Calculated properties

Task: estimate the r2SCAN result for monoclinic SrRu2O4 in P21/m.
Answer: V/N 13 Å³/atom

Q: What does r2SCAN+rVV10 give for monoclinic Li3In3SiTe4Se4 in P2?
A: The bulk modulus K is 29 GPa.

Task: estimate the r2SCAN+rVV10 result for hexagonal Ac2CoSi in P63/mmc.
Answer: V/N 29 Å³/atom

Q: What does r2SCAN give for the monoclinic Al2TiO5 (3 1 0) surface in Cc (remark: may be polar)?
A: The surface energy is 1.7 J/m^2.

Task: estimate the r2SCAN result for a neutral oxygen vacancy (V_O) in cubic CaZn3Ti4O12 in Im-3.
Answer: vacancy-induced change in total magnetic moment 0.00 Bohr magnetons

Q: What does r2SCAN give for rhombohedral LiV6O7 in R-3m?
A: The ρ is 5.25 g/cc, the decomposition energy (negative if stable) is 67 meV atom⁻¹, the cohesive energy is 5.83 eV atom⁻¹ and the N(EF) is 0.24 per eV per atom.

Q: What does HSE06 give for tetragonal Cu2BeZrTe4 in P-42m?
A: The calculated lowest direct bandgap is 2.32 eV, the calculated Eg (with SOC) is 1.85 eV, the ρ is 5.60 g/cc and the decomposition energy (negative if stable) is 72 meV atom⁻¹.

Q: What does HSE06 with spin-orbit coupling where it matters, averaged at 300 K, over all directions give for NiAs-type MgSe?
A: The average hole effective mass (HSE06) is 1.09 mₑ.

Task: estimate the r2SCAN+U result for trigonal HfW2O8 in P-3m1.
Answer: ΔHf -2.6 eV atom⁻¹

Q: What does r2SCAN give for tetragonal Ag2GaO4 in I41/amd?
A: The ρ is 6.33 g/cc, the decomposition energy (negative if stable) is 182 meV atom⁻¹, the cohesive energy is 3.53 eV atom⁻¹ and the N(EF) is 0.39 per eV per atom.

Task: estimate the r2SCAN result for Pd2PtCu4 in R-3m.
Answer: total magnetic moment per atom 0.0 μB/atom

Q: What does r2SCAN+rVV10 give for the monoclinic CuBS2 (1 0 2) surface in P21/c?
A: The surface energy is 0.3 J/m^2.

Task: estimate the r2SCAN result for HfTa2C3 in Pmmn.
Answer: bulk modulus K 307 GPa

Task: estimate the HSE06 result for tetragonal AgCuHgSnS4 in I-4.
Answer: calculated lowest direct bandgap 0.83 eV, calculated Eg (with SOC) 0.81 eV, ρ 5.55 g/cc and decomposition energy (negative if stable) 4 meV atom⁻¹

Q: What does r2SCAN give for hexagonal CsB3C2N2 in P-6?
A: The ρ is 3.04 g/cc, the decomposition energy (negative if stable) is -27 meV atom⁻¹ and the cohesive energy is 6.30 eV atom⁻¹.

Q: What does r2SCAN give for orthorhombic Nb4Rh17Te4 in C222?
A: The V/N is 17 Å³/atom.

Task: estimate the r2SCAN result for Na3Ge3TaSi2O14 in P321.
Answer: r2SCAN high-frequency relative permittivity 3.01

Task: estimate the r2SCAN result for the monoclinic La5BiTi6Sb6O36 (2 1 1) surface in C2.
Answer: surface energy 1.2 J/m^2

Task: estimate the r2SCAN+D4 result for trigonal CdGe11Te12 in P3m1.
Answer: total magnetic moment per atom 0.0 μB/atom

Task: estimate the r2SCAN+rVV10 result for monoclinic Fe8SnSe18 in P21/c.
Answer: total magnetic moment per atom 0.0 μB/atom

Task: estimate the r2SCAN+rVV10 result for Na2Ba2HgPo2Te in R-3m.
Answer: ΔHf -1.3 eV atom⁻¹

Q: What does r2SCAN give for monoclinic ordered MgSiAs1.5P0.5 in C2?
A: The ρ is 3.29 g/cc, the decomposition energy (negative if stable) is 2 meV atom⁻¹ and the cohesive energy is 3.54 eV atom⁻¹.

Q: What does r2SCANh give for monoclinic BaAg7FeV7F48 in C2/m?
A: The ΔHf is -2.6 eV atom⁻¹.

Task: estimate the r2SCAN+rVV10 result for tetragonal La5Au2Bi in I4/mcm.
Answer: bulk modulus K 52 GPa